Computed values

Calculations on randomly distributed W_Zr substitutional defects in cubic ZrN [No. 225] (6% of Zr sites, equivalent to 2.9 per 100 total lattice sites) with PBEsol yield a closest W···W contact of 3.34 angstrom, a shortest W–Zr distance of 2.99 angstrom, a shortest W–N distance of 2.17 angstrom, a closest Zr···Zr contact of 3.14 angstrom, a shortest Zr–N distance of 2.21 angstrom and a closest N···N contact of 2.93 angstrom.